DFT results

Crystal & Case & Method & Remark & Result \\
\hline
Si-terminated C54-TiSi₂(111) with an adlayer of OH & 1.36 nm² cell & optB88-vdW//rev-vdW-DF2 & not checked against measurements; the surface itself rearranges; may be far too high, as forms that rebuild the surface were set aside & mean energy of formation per adsorbate from H₂O(g) and H₂(g) at 8.8 per nm² -1.20 eV; mean energy of formation per adsorbate from H₂O(g) and H₂(g) at 11.0 per nm² -1.17 eV; mean energy of formation per adsorbate from H₂O(g) and H₂(g) at 13.2 per nm² -1.16 eV \\
adsorbed layer of Br atoms on Mo(110) & 1.12 nm² cell & rev-vdW-DF2 & at best metastable in rev-vdW-DF2; a forced packing, past saturation & integral formation energy per adsorbate at 12.5 nm⁻², referred to gaseous Br₂ -1.50 eV \\
an adlayer of SiF on Si-terminated MnP-type RhSi(011) (axes b < a < c) & 1.58 nm² cell & RPBE//rev-vdW-DF2 & not checked against measurements & average formation energy ΔE_form per adsorbed species at 0.6 adsorbates/nm², with gaseous HF, SiH₄ and H₂ as references -1.48 eV; average formation energy ΔE_form per adsorbed species at 2.5 adsorbates/nm², with gaseous HF, SiH₄ and H₂ as references -1.63 eV; average formation energy ΔE_form per adsorbed species at 5.1 adsorbates/nm², with gaseous HF, SiH₄ and H₂ as references -1.53 eV; average formation energy ΔE_form per adsorbed species at 7.6 adsorbates/nm², with gaseous HF, SiH₄ and H₂ as references -1.34 eV; average formation energy ΔE_form per adsorbed species at 10.1 adsorbates/nm², with gaseous HF, SiH₄ and H₂ as references -1.06 eV \\
adsorbed layer of N atoms on Rh(211) & 1.07 nm² cell & RPBE//rev-vdW-DF2 & - & integral formation energy per adsorbate at 0.9 nm⁻², referred to gaseous N₂ -0.23 eV; integral formation energy per adsorbate at 3.7 nm⁻², referred to gaseous N₂ -0.01 eV; integral formation energy per adsorbate at 5.6 nm⁻², referred to gaseous N₂ 0.14 eV; integral formation energy per adsorbate at 7.5 nm⁻², referred to gaseous N₂ 0.29 eV \\
adsorbed N(CH₃)₂ layer on Sc/Si-terminated ScSi(010) (lattice constants c < a < b) & 1.16 nm² cell & optB88-vdW//rev-vdW-DF2 & not checked against measurements; the program warned about an electronic state & average formation energy ΔE_form per adsorbed species at 4.3 adsorbates/nm², with gaseous CH₄, NH₃ and H₂ as references 0.60 eV; average formation energy ΔE_form per adsorbed species at 6.0 adsorbates/nm², with gaseous CH₄, NH₃ and H₂ as references 0.99 eV \\
an adlayer of Cp on Al/Co-terminated CoAl(110) & 0.91 nm² cell & r²SCAN+rVV10//rev-vdW-DF2 & not checked against measurements; at best metastable in rev-vdW-DF2; a forced packing, past saturation; the slab's lower magnetic state isn't used & mean energy of formation per adsorbate from CH₄(g) and H₂(g) at 5.5 per nm² 6.60 eV \\
adsorbed CH₃O layer on Si-terminated h-MoSi₂(10-11) & 1.07 nm² cell & optB88-vdW//rev-vdW-DF2 & not checked against measurements; the surface itself rearranges & average formation energy ΔE_form per adsorbed species at 5.6 adsorbates/nm², with gaseous CH₄, H₂O and H₂ as references -0.17 eV; average formation energy ΔE_form per adsorbed species at 6.6 adsorbates/nm², with gaseous CH₄, H₂O and H₂ as references -0.08 eV; average formation energy ΔE_form per adsorbed species at 8.4 adsorbates/nm², with gaseous CH₄, H₂O and H₂ as references -0.01 eV \\
OH adsorbed on Ni/Si-terminated NiSi(111) & 1.16 nm² cell & optB88-vdW//rev-vdW-DF2 & not checked against measurements; the surface itself rearranges; lies above a mixture of thinner and denser layers in rev-vdW-DF2; may be far too high, as forms that rebuild the surface were set aside & mean energy of formation per adsorbate from H₂O(g) and H₂(g) at 13.0 per nm² -0.90 eV \\
cyclopentadienyl on Al₃Sc(111) with mixed Al–Sc termination & 2.03 nm² cell & r²SCAN+rVV10//rev-vdW-DF2 & not checked against measurements; the surface itself rearranges & mean energy of formation per adsorbate from CH₄(g) and H₂(g) at 3.0 per nm² 5.37 eV; mean energy of formation per adsorbate from CH₄(g) and H₂(g) at 3.4 per nm² 5.42 eV \\
an adlayer of EtCp on Co(0001) & 0.85 nm² cell & r²SCAN+rVV10//rev-vdW-DF2 & not checked against measurements & mean energy of formation per adsorbate from CH₄(g) and H₂(g) at 1.2 per nm² 6.14 eV \\
N(CH₃)₂ adsorbed on Al/Rh-terminated RhAl(110) & 1.01 nm² cell & optB88-vdW//rev-vdW-DF2 & not checked against measurements & average formation energy ΔE_form per adsorbed species at 1.0 adsorbates/nm², with gaseous CH₄, NH₃ and H₂ as references 1.28 eV; average formation energy ΔE_form per adsorbed species at 2.0 adsorbates/nm², with gaseous CH₄, NH₃ and H₂ as references 1.22 eV; average formation energy ΔE_form per adsorbed species at 3.0 adsorbates/nm², with gaseous CH₄, NH₃ and H₂ as references 1.24 eV; average formation energy ΔE_form per adsorbed species at 4.0 adsorbates/nm², with gaseous CH₄, NH₃ and H₂ as references 1.21 eV; average formation energy ΔE_form per adsorbed species at 4.9 adsorbates/nm², with gaseous CH₄, NH₃ and H₂ as references 1.52 eV; average formation energy ΔE_form per adsorbed species at 5.9 adsorbates/nm², with gaseous CH₄, NH₃ and H₂ as references 1.85 eV \\
N(CH₃)₂ adsorbed on Si/Ti-terminated Ti₅Si₃(0001) & 1.44 nm² cell & optB88-vdW//rev-vdW-DF2 & not checked against measurements; its magnetic state may differ from rev-vdW-DF2's & average formation energy ΔE_form per adsorbed species at 4.2 adsorbates/nm², with gaseous CH₄, NH₃ and H₂ as references 0.60 eV \\
CH₃C adlayer on Si-terminated Mo₃Si(110) & 1.35 nm² cell & rev-vdW-DF2 & not checked against measurements & mean energy of formation per adsorbate from CH₄(g) and H₂(g) at 0.7 per nm² 1.80 eV; mean energy of formation per adsorbate from CH₄(g) and H₂(g) at 3.0 per nm² 1.77 eV; mean energy of formation per adsorbate from CH₄(g) and H₂(g) at 4.4 per nm² 1.85 eV; mean energy of formation per adsorbate from CH₄(g) and H₂(g) at 5.9 per nm² 1.91 eV; mean energy of formation per adsorbate from CH₄(g) and H₂(g) at 7.4 per nm² 1.99 eV; mean energy of formation per adsorbate from CH₄(g) and H₂(g) at 8.9 per nm² 2.14 eV \\
NH₂ on Ni-terminated delta-Ni₂Si(100), cell setting b < a < c & 1.05 nm² cell & RPBE//rev-vdW-DF2 & not checked against measurements; the surface itself rearranges; at best metastable in rev-vdW-DF2; a forced packing, past saturation & mean energy of formation per adsorbate from NH₃(g) and H₂(g) at 15.3 per nm² 1.01 eV \\
adsorbed layer of B atoms on Ir(211) & 1.09 nm² cell & RPBE//rev-vdW-DF2 & the surface itself rearranges; lies above a mixture of thinner and denser layers in rev-vdW-DF2 & mean energy of formation per adsorbate from BH₃(g) and H₂(g) at 14.6 per nm² -1.13 eV; mean energy of formation per adsorbate from BH₃(g) and H₂(g) at 16.4 per nm² -1.12 eV; mean energy of formation per adsorbate from BH₃(g) and H₂(g) at 21.9 per nm² -1.01 eV \\
CH₃O-covered Ru/Si-terminated RuSi(110) in the CsCl structure & 0.97 nm² cell & r²SCAN+rVV10//rev-vdW-DF2 & not checked against measurements; the surface itself rearranges; at best metastable in rev-vdW-DF2; may be far too high, as forms that rebuild the surface were set aside & average formation energy ΔE_form per adsorbed species at 10.3 adsorbates/nm², with gaseous CH₄, H₂O and H₂ as references 0.83 eV; average formation energy ΔE_form per adsorbed species at 11.3 adsorbates/nm², with gaseous CH₄, H₂O and H₂ as references 1.01 eV; average formation energy ΔE_form per adsorbed species at 12.3 adsorbates/nm², with gaseous CH₄, H₂O and H₂ as references 1.21 eV \\
NH₂ adsorbed on N/Ti-terminated TiN(100) & 1.07 nm² cell & rev-vdW-DF2 & not checked against measurements & mean energy of formation per adsorbate from NH₃(g) and H₂(g) at 12.1 per nm² -0.23 eV \\
an adlayer of NH2 on W(110) & 1.14 nm² cell & rev-vdW-DF2 & - & mean energy of formation per adsorbate from NH₃(g) and H₂(g) at 0.9 per nm² -1.36 eV; mean energy of formation per adsorbate from NH₃(g) and H₂(g) at 3.5 per nm² -1.36 eV; mean energy of formation per adsorbate from NH₃(g) and H₂(g) at 5.3 per nm² -1.34 eV; mean energy of formation per adsorbate from NH₃(g) and H₂(g) at 7.0 per nm² -1.33 eV; mean energy of formation per adsorbate from NH₃(g) and H₂(g) at 7.9 per nm² -1.22 eV; mean energy of formation per adsorbate from NH₃(g) and H₂(g) at 8.8 per nm² -1.12 eV \\
an adlayer of NH on Si-terminated ZrSi2(021) (axes c < a < b) & 0.92 nm² cell & RPBE//rev-vdW-DF2 & not checked against measurements & mean energy of formation per adsorbate from NH₃(g) and H₂(g) at 1.1 per nm² -0.49 eV; mean energy of formation per adsorbate from NH₃(g) and H₂(g) at 4.4 per nm² -0.30 eV; mean energy of formation per adsorbate from NH₃(g) and H₂(g) at 6.6 per nm² -0.24 eV \\
an adlayer of CN on Si-terminated NbSi2(10-12) & 1.53 nm² cell & rev-vdW-DF2 & not checked against measurements; the surface itself rearranges; lies above a mixture of thinner and denser layers in rev-vdW-DF2 & average formation energy ΔE_form per adsorbed species at 11.1 adsorbates/nm², with gaseous CH₄, NH₃ and H₂ as references 2.46 eV \\
CH₃C overlayer on Ni(111) & 0.85 nm² cell & optB88-vdW//rev-vdW-DF2 & not checked against measurements & mean energy of formation per adsorbate from CH₄(g) and H₂(g) at 9.4 per nm² 1.59 eV; mean energy of formation per adsorbate from CH₄(g) and H₂(g) at 10.6 per nm² 1.89 eV \\
an adlayer of SiH on Si-terminated NiSi2(111) & 1.15 nm² cell & RPBE//rev-vdW-DF2 & not checked against measurements & mean energy of formation per adsorbate from SiH₄(g) and H₂(g) at 0.9 per nm² 0.13 eV; mean energy of formation per adsorbate from SiH₄(g) and H₂(g) at 5.2 per nm² -0.21 eV; mean energy of formation per adsorbate from SiH₄(g) and H₂(g) at 9.5 per nm² 0.08 eV \\
Hf* on Hf/N-terminated HfN(100) & 1.03 nm² cell & optB88-vdW//rev-vdW-DF2 & not checked against measurements; lies above a mixture of thinner and denser layers in rev-vdW-DF2; the program warned about an electronic state & E_f per adsorbate at 10.7 nm⁻² (average, referenced to bulk Hf) 0.14 eV \\
adlayer of CuCp on Cu(111) & 0.9 nm² cell & r²SCAN+rVV10//rev-vdW-DF2 & not checked against measurements; lies above a mixture of thinner and denser layers in rev-vdW-DF2 & integral formation energy per adsorbate at 2.2 nm⁻², Cu(s)/CH₄(g)/H₂(g) references 6.30 eV \\
NH₂ adsorbed on Si-terminated tetragonal WSi₂(112) & 1.24 nm² cell & rev-vdW-DF2 & not checked against measurements; the surface itself rearranges & mean energy of formation per adsorbate from NH₃(g) and H₂(g) at 4.8 per nm² -0.93 eV; mean energy of formation per adsorbate from NH₃(g) and H₂(g) at 6.4 per nm² -0.88 eV; mean energy of formation per adsorbate from NH₃(g) and H₂(g) at 7.2 per nm² -0.84 eV; mean energy of formation per adsorbate from NH₃(g) and H₂(g) at 9.6 per nm² -0.73 eV; mean energy of formation per adsorbate from NH₃(g) and H₂(g) at 11.3 per nm² -0.64 eV; mean energy of formation per adsorbate from NH₃(g) and H₂(g) at 12.9 per nm² -0.55 eV \\
an adlayer of CHC on Al-terminated Al3Ta(110) & 1.4 nm² cell & optB88-vdW//rev-vdW-DF2 & not checked against measurements; the surface itself rearranges; at best metastable in rev-vdW-DF2 & mean energy of formation per adsorbate from CH₄(g) and H₂(g) at 11.5 per nm² 3.53 eV \\
an adlayer of atomic Ni on Al/Ni-terminated NiAl(110) & 0.94 nm² cell & RPBE//rev-vdW-DF2 & not checked against measurements; lies above a mixture of thinner and denser layers in rev-vdW-DF2 & E_f per adsorbate at 4.3 nm⁻² (average, referenced to bulk Ni) 0.56 eV; E_f per adsorbate at 8.5 nm⁻² (average, referenced to bulk Ni) 0.35 eV; E_f per adsorbate at 12.8 nm⁻² (average, referenced to bulk Ni) 0.25 eV \\
layer of adsorbed acetylacetonate ligands on the Co/Si-terminated CoSi₂(110) surface & 1.62 nm² cell, acac: acetylacetonate & optB88-vdW//rev-vdW-DF2 & not checked against measurements & average formation energy ΔE_form per adsorbed species at 0.6 adsorbates/nm², with gaseous CH₄, H₂O and H₂ as references 3.51 eV; average formation energy ΔE_form per adsorbed species at 1.2 adsorbates/nm², with gaseous CH₄, H₂O and H₂ as references 3.48 eV; average formation energy ΔE_form per adsorbed species at 1.9 adsorbates/nm², with gaseous CH₄, H₂O and H₂ as references 3.55 eV; average formation energy ΔE_form per adsorbed species at 2.5 adsorbates/nm², with gaseous CH₄, H₂O and H₂ as references 3.69 eV; average formation energy ΔE_form per adsorbed species at 3.1 adsorbates/nm², with gaseous CH₄, H₂O and H₂ as references 4.02 eV; average formation energy ΔE_form per adsorbed species at 3.7 adsorbates/nm², with gaseous CH₄, H₂O and H₂ as references 4.28 eV \\
an adlayer of atomic Si on Si-terminated TaSi2(10-12) & 1.53 nm² cell & optB88-vdW//rev-vdW-DF2 & not checked against measurements & mean energy of formation per adsorbate from SiH₄(g) and H₂(g) at 0.7 per nm² -0.26 eV; mean energy of formation per adsorbate from SiH₄(g) and H₂(g) at 3.9 per nm² -0.27 eV; mean energy of formation per adsorbate from SiH₄(g) and H₂(g) at 5.9 per nm² -0.21 eV; mean energy of formation per adsorbate from SiH₄(g) and H₂(g) at 7.9 per nm² -0.15 eV; mean energy of formation per adsorbate from SiH₄(g) and H₂(g) at 13.8 per nm² 0.00 eV \\
adsorbed SiF on Si-terminated IrSi(011), with lattice axes ordered b < a < c & 1.57 nm² cell & rev-vdW-DF2 & not checked against measurements & average formation energy ΔE_form per adsorbed species at 10.2 adsorbates/nm², with gaseous HF, SiH₄ and H₂ as references -1.70 eV \\
adlayer of Me-amd on Al-terminated RuAl(100) & 1.07 nm² cell, Me-amd: N,N'-dimethylacetamidinate & rev-vdW-DF2 & not checked against measurements & average formation energy ΔE_form per adsorbed species at 0.9 adsorbates/nm², with gaseous CH₄, NH₃ and H₂ as references 2.09 eV; average formation energy ΔE_form per adsorbed species at 1.9 adsorbates/nm², with gaseous CH₄, NH₃ and H₂ as references 2.06 eV; average formation energy ΔE_form per adsorbed species at 2.8 adsorbates/nm², with gaseous CH₄, NH₃ and H₂ as references 2.11 eV; average formation energy ΔE_form per adsorbed species at 3.7 adsorbates/nm², with gaseous CH₄, NH₃ and H₂ as references 2.40 eV \\
an adlayer of CH3O on Si-terminated Mo5Si3(110) & 1.01 nm² cell & RPBE//rev-vdW-DF2 & not checked against measurements; the surface itself rearranges; may be far too high, as forms that rebuild the surface were set aside & average formation energy ΔE_form per adsorbed species at 12.9 adsorbates/nm², with gaseous CH₄, H₂O and H₂ as references 1.99 eV \\